Computed values

When the vacancy-F pair (V_Al–F_O) in alpha-Al2O3 (R-3c, no. 167) (q = -1, S = 1/2, approximately C1 symmetry) is calculated with DFT-HSE06, the net spin on all the Al atoms is -0.01 electrons, the net spin on all the F atoms is 0.00 electrons and the net spin on all the O atoms is 1.01 electrons.